At the rMS-RPBEl level, LiInSnTe$_3$Se in P1, No. 1 (remark: doubtful) shows an electron band mass of 0.23 mₑ.

At the rSCAN level, ScHfIrAg in F-43m (on the lattice of ScHfIrRh) shows a N(E) within ~0.2 eV of E$_F$ of 0.679 states/eV per atom and a mean magnitude of the group velocity on the Fermi surface of 4.178 10⁵ m/s.

At the r2SCAN meta-GGA level, BaSb$_2$Al$_2$O$_7$ in R32, No. 155 (-1.2% uniaxial strain along [11-20]) (remark: without LO-TO splitting) shows a highest Γ-point phonon frequency of 994 cm⁻¹.

At the DFT (PBEsol) level, Cu$_4$AlGaS$_6$ in Cm, No. 8 shows a B$_0$ of 91 GPa.